Compound, Space group, Theory, Remark, Energy of mixing from Sn2Pt2S3Se5 and Sn2W2S3Se5 in the Pm structure [meV/atom]
WPtSn₂S₃Se₅, No. 6, optPBE-vdW, doubtful: the cell and its end members may not have kept one structure, 48.97